Simulation summary

Task: estimate the r²SCAN+rVV10//rev-vdW-DF2 result for CH2C* + O* → CHC* + OH* on Rh(111) (remark: not checked against measurements; the slab's lower magnetic state isn't used).
Answer: reaction energy (each species adsorbed separately) 0.53 eV

Task: estimate the HSE06 on r²SCAN+rVV10 geometries result for a freestanding HfO2 membrane with (101) faces and 8 cation layers, derived from the polar oIII polymorph (Pca2_1) (polarization along c, 1 OH⁻ adsorbed on the positive surface and 1 H⁺ on the negative surface per 36 Å² cell) (remark: not checked against measurements).
Answer: surface energy (mean of both faces, relative to the crystal and free H2O at 0 K) 1.25 J/m², energy relative to the bulk monoclinic (P21/c) phase and free H2O at 0 K 426.7 meV per cation, energy of the crystal that it was cut from relative to the bulk monoclinic (P21/c) phase 72.4 meV per cation and energy change from the bare film (per pair of charges put on the faces, taking up H2O, negative if favorable) -3.070 eV

Q: What does r²SCAN+rVV10 on rev-vdW-DF2 geometries give for an ordered monolayer of the carboxylic acid C11H5F17O2 (R-COOH → RCOO* + H*, R = 1H,1H,2H,2H-perfluorodecyl, H* on a surface anion) on pristine (101) face of TiO2 in the anatase structure (coverage 3.45 molecules nm⁻², 2 per surface cell) (remark: this kind of calculation missed its lab check; such changes were mostly too negative)?
A: The change in work function on coating (the step in the vacuum level, with no band bending) is 0.57 eV.

Q: What does ωB97M-V without VV10//ωB97X-D3(BJ) give for gaseous SnHMe2 (name: hydridodimethyltin) (remark: not checked against measurements)?
A: The mean static electronic polarizability is 10.9 Å³.